tetragonal Bi3 Hf2 Sn1 [No. 115]; r²SCAN; lattice constant a 4.190 Å; lattice constant c 8.820 Å; density 11.83 g/cm³; mean distance to the nearest neighbour 3.074 Å; mean distance from Bi to its 5 nearest neighbours 3.089 Å
monoclinic In3 Sc2 Te6 Y1 [No. 12]; r²SCAN; lattice constant a 7.444 Å; lattice constant b 12.88 Å; lattice constant c 8.362 Å; density 5.592 g/cm³; mean distance to the nearest neighbour 3.067 Å; β of the conventional cell 107.2 °
trigonal Ba3 Ca1 Fe2 O9 [No. 164]; GGA-PBEsol; lattice constant a 5.627 Å; lattice constant c 6.997 Å; density 6.125 g/cm³; mean distance to the nearest neighbour 2.046 Å
zinc-blende GaAs [No. 216]; r²SCAN; lattice constant a 5.667 Å; density 5.280 g/cm³; mean distance to the nearest neighbour 2.454 Å; mean distance from As to its 4 nearest neighbours 2.454 Å; vs lab value: a = 5.653 Å (zincblende, 300 K), density 5.31 g/cm³ (zincblende, 300 K)
SbS [P-3m1]; r2SCAN+D3(BJ); lattice constant a 3.954 Å; lattice constant c 22.66 Å; density 4.996 g/cm³; mean distance to the nearest neighbour 2.734 Å; shortest distance from Sb to its first shell of neighbours 2.666 Å; longest distance from Sb to its first shell of neighbours 2.899 Å
orthorhombic ordered Zn0.5Hg0.5Te [No. 31], at 1 GPa; r²SCAN; lattice constant a 4.439 Å; lattice constant b 8.915 Å; lattice constant c 6.291 Å; density 6.954 g/cm³; mean distance to the nearest neighbour 2.672 Å; mean distance from the Zn site to its 4 nearest neighbours 2.643 Å
rock-salt GaN; r²SCAN; lattice constant a 4.217 Å; density 7.416 g/cm³; mean distance to the nearest neighbour 2.108 Å; vs lab value: GaN (wurtzite, P63mc): density 6.15 g/cm³ (300 K)
orthorhombic Cr1 Pt4 V1 [No. 47]; r²SCAN (remark: doubtful); lattice constant a 2.770 Å; lattice constant b 3.768 Å; lattice constant c 8.395 Å; density 16.74 g/cm³; mean distance to the nearest neighbour 2.696 Å; mean distance from Cr to its 12 nearest neighbours 2.741 Å
HfPdCuIn [Imm2]; r²SCAN; lattice constant a 4.561 Å; lattice constant b 4.564 Å; lattice constant c 6.468 Å; density 11.43 g/cm³; mean distance to the nearest neighbour 2.794 Å; mean distance from Cu to its 8 nearest neighbours 2.796 Å
tetragonal ordered InAs0.8Sb0.2 [No. 119]; r²SCAN; lattice constant a 4.390 Å; lattice constant c 30.91 Å; density 5.549 g/cm³; mean distance to the nearest neighbour 2.672 Å
monoclinic Cd2 O3 Zn1 [No. 9]; r²SCAN; lattice constant a 5.963 Å; lattice constant b 10.46 Å; lattice constant c 5.913 Å; density 6.412 g/cm³; mean distance to the nearest neighbour 2.043 Å; β of the conventional cell 108.3 °
wurtzite CdS [P63mc]; r²SCAN; lattice constant a 4.164 Å; lattice constant c 6.766 Å; density 4.722 g/cm³; mean distance to the nearest neighbour 2.544 Å; mean distance from Cd to its 4 nearest neighbours 2.546 Å; vs lab value: a = 4.135, c = 6.749 Å (wurtzite, from (10-10) surface unit mesh, LEED intensity analysis), density 4.82 g/cm³ (300 K)
rhombohedral Co1 F6 Rh1 [No. 148]; GGA-PBEsol; lattice constant a 4.963 Å; lattice constant c 13.43 Å; density 4.796 g/cm³; mean distance to the nearest neighbour 1.938 Å
monoclinic La6 S1 Sb3 Se2 [No. 12], +1.5% uniaxial strain along [010]; r²SCAN; lattice constant a 14.11 Å; lattice constant b 6.424 Å; lattice constant c 8.923 Å; density 6.007 g/cm³; mean distance to the nearest neighbour 3.129 Å; shortest distance from La to its first shell of neighbours 3.086 Å
rhombohedral B2 Ba1 O6 Sn1 [No. 148], -0.5% biaxial strain in the (0001) plane; r²SCAN; lattice constant a 5.015 Å; lattice constant c 17.75 Å; density 4.815 g/cm³; mean distance to the nearest neighbour 1.576 Å; shortest distance from Sn to its first shell of neighbours 2.049 Å; longest distance from Sn to its first shell of neighbours 2.049 Å
VSnS2Se2 [P-3m1], -2% biaxial strain in the (0001) plane; rVV10; lattice constant a 3.546 Å; lattice constant c 12.09 Å; density 4.940 g/cm³; mean distance to the nearest neighbour 2.560 Å; shortest distance from S to its first shell of neighbours 2.572 Å; longest distance from S to its first shell of neighbours 2.572 Å
orthorhombic Hf3 Mg3 Ni1 Pd5 [No. 35]; r²SCAN; lattice constant a 4.584 Å; lattice constant b 13.77 Å; lattice constant c 6.486 Å; density 9.729 g/cm³; mean distance to the nearest neighbour 2.744 Å; shortest distance from Mg to its first shell of neighbours 2.803 Å
Hf2SnPtSe8 [P2/m]; r2SCAN+D3(BJ); lattice constant a 6.465 Å; lattice constant b 3.755 Å; lattice constant c 12.25 Å; density 7.274 g/cm³; mean distance to the nearest neighbour 2.623 Å; β of the conventional cell 90.77 °
monoclinic F6 Sb1 Tl1 [No. 12], -1% biaxial strain in the (001) plane; GGA-PBEsol; lattice constant a 8.267 Å; lattice constant b 6.923 Å; lattice constant c 5.908 Å; density 4.734 g/cm³; mean distance to the nearest neighbour 2.019 Å; shortest distance from Sb to its first shell of neighbours 1.904 Å
cubic Ag3 Li1 Se4 Ti1 [No. 215]; r²SCAN; lattice constant a 6.131 Å; density 5.002 g/cm³; mean distance to the nearest neighbour 2.557 Å; mean distance from Se to its 5 nearest neighbours 2.622 Å
trigonal Au2 Cr1 O2 [No. 164]; r²SCAN; lattice constant a 2.926 Å; lattice constant c 8.818 Å; density 12.14 g/cm³; mean distance to the nearest neighbour 2.082 Å; shortest distance from O to its first shell of neighbours 1.959 Å; longest distance from O to its first shell of neighbours 1.959 Å
tetragonal Cs1 H4 K1 Rb2 [No. 123], -4.5% biaxial strain in the (001) plane; HSE; lattice constant a 5.799 Å; lattice constant c 6.171 Å; density 2.776 g/cm³; mean distance to the nearest neighbour 2.899 Å; shortest distance from H to its first shell of neighbours 2.899 Å; longest distance from H to its first shell of neighbours 3.086 Å
rhombohedral K1 Li1 Na1 P1 [No. 160]; r²SCAN; lattice constant a 4.591 Å; lattice constant c 17.31 Å; density 1.577 g/cm³; mean distance to the nearest neighbour 2.833 Å
rhombohedral Ca1 O2 Tl2 [No. 166]; r2SCAN+D3(BJ); lattice constant a 3.462 Å; lattice constant c 27.53 Å; density 8.385 g/cm³; mean distance to the nearest neighbour 2.449 Å